DFT results

Compound & Space group & Method & Intrinsic resistivity at 300 K [μΩ-cm] \\
\hline
hafnium zinc germanide (HfZn2Ge) & P4/mmm & r2SCAN meta-GGA & 13 \\